According to HSE06, MnCo5Pd2 (I4/mmm) has a N(E) within ~0.2 eV of E_F of 0.260 states/eV per atom, a spin polarisation near the Fermi level of -26.80 % and a largest on-site spin moment of 4.106 μB.

At the r2SCAN level, CaInGe (P63/mmc) shows a N(E) within ~0.2 eV of E_F of 0.449 states/eV per atom, an intraband plasma frequency ω_p (isotropic average) of 4.792 eV, an intraband plasma energy for polarisation parallel to the basal plane of 4.834 eV, a ħω_p,c of 4.709 eV, an orientationally averaged ρλ figure of merit of 18.04 10⁻¹⁶ Ω m² and a resistivity–mean free path product in the basal plane of 18.64 10⁻¹⁶ Ω m².

According to HISS, TiNbRu3Ag (Amm2) has a N(E) within ~0.2 eV of E_F of 0.436 states/eV per atom.

At the rVV10 level, black phosphorus (-2.25% uniaxial deformation along [100], cell otherwise fixed) shows a N(E) within ~0.2 eV of E_F of 0.026 states/eV per atom, an E_strained − E_unstrained of 6.011 meV per atom and a σ (uniaxial, tension positive) of -4.303 GPa.

At the HSE06 level, HfTi4Mn (C2/m) (-3.6% isotropic strain within the (001) plane) shows a N(E) within ~0.2 eV of E_F of 0.455 states/eV per atom, an E_strained − E_unstrained of 42.75 meV per atom and an average in-plane stress (tensile positive) of -11.77 GPa.

At the HSE06+D3(BJ) level, TiNbSe4 (P2/m) ((001) in-plane biaxial strain of +2%, no out-of-plane cell relaxation) shows a N(E) within ~0.2 eV of E_F of 0.354 states/eV per atom, an E_strained − E_unstrained of 8.045 meV per atom and an average in-plane stress (tensile positive) of 3.172 GPa.

According to LDA, Sc3CuIn3Si2 (P-62m) has a N(E) within ~0.2 eV of E_F of 0.594 states/eV per atom.

According to HSE06, TiWS2Se2 (Cm) has a N(E) within ~0.2 eV of E_F of 0.273 states/eV per atom.